Computed values

Q: What does r2SCAN+rVV10 give for neutral interstitial N (N_i) in Ca2MnPt4Ga3 (space group P-4m2, #115) (30-atom cell, from the pure elements) (remark: doubtful: it includes the strain energy of another functional's geometry)?
A: The defect formation enthalpy ΔHf is 0.67 eV.